Computed values

crystal & symmetry & system & functional & remark & formation energy [eV] \\
\hline
Zn$_7$Pt$_4$Ba$_3$ & P-1 & neutral native Zn interstitial (Zn$_{\mathrm{i}}$), 28-atom supercell, referenced to the pure elements & DFT (PBEsol) & - & 0.49 \\
Au$_6$BaSi$_8$ & R-3 & neutral native Si interstitial (Si$_{\mathrm{i}}$), 30-atom supercell, referenced to the pure elements & DFT (r2SCAN) & - & 1.72 \\
Al$_3$In$_2$PAs$_4$ & I-4m2 & neutral native As interstitial (As$_{\mathrm{i}}$), 30-atom supercell, referenced to the pure elements & optPBE-vdW & doubtful: it includes the strain energy of another functional's geometry & 3.22 \\
Au5Ag & P4/mmm & neutral C interstitial, 24-atom cell, Ag-rich & DFT (PBEsol) & - & 4.31 \\
Ga$_2$Au$_8$Mg & P-1 & neutral Au vacancy (V$_{\mathrm{Au}}$) (site 1 of 4), 33-atom supercell, referenced to the pure elements & DFT (LDA) & doubtful: it includes the strain energy of another functional's geometry & 1.09 \\
ordered In$_{0.875}$Al$_{0.125}$ & Fm-3m & neutral In vacancy (V$_{\mathrm{In}}$) (next to 2 Al and 10 In), supercell of 32 atoms, under aluminum-rich conditions & hybrid DFT (HSE06) & doubtful: it includes the strain energy of another functional's geometry & 0.10 \\
ordered In$_{2.5}$Ga$_{0.5}$S$_4$ & I-4 & neutral native Ga interstitial (Ga$_{\mathrm{i}}$), 28-atom supercell, referenced to the pure elements & PET-MAD-S 1.6 (machine-learned potential) & - & 0.57 \\
Hg$_2$Cd$_2$SeTe$_3$ & Pmm2 & neutral Te vacancy (V$_{\mathrm{Te}}$) (site 2 of 2), 32-atom supercell, referenced to the pure elements & DFT (PBEsol) & - & 2.00 \\